Simulation summary

Zr4CrCN4 (I4mm) / PBEsol (remark: doubtful) / heat of formation: -1.45 eV atom⁻¹
Ni9Al2Si (P4/mmm), at 3 GPa / r²SCAN / average volume per atom: 10.6 Å³/atom
FeSi (P63/mmc), initial structure: wurtzite / WC (remark: doubtful: it includes the strain energy of another functional's geometry) / energy relative to the P213 phase: 829.5 meV per atom
LuAsO4 (I41/amd) / r²SCAN / optical transition energy (median): 10.63 eV
YInCu2Te4 (P2/m) / WC (remark: doubtful: it includes the strain energy of another functional's geometry) / heat of formation: -0.41 eV atom⁻¹
Pb2CdSnTe4 (Cccm), under uniaxial strain of +1.6% in the [100] direction, other dimensions fixed / HSE06 / density of electronic states g(E) within roughly 0.4 eV on either side of the Fermi level: 0.041 states/eV per atom
MnN2Se2 (C2/m), uud state / LDA / net spin moment: 0.18 Bohr magnetons per atom
elpasolite Cs2NaYBr6 (Fm-3m), +1.6% biaxial strain in the (001) plane / LDA / electron effective mass: 1.05 m₀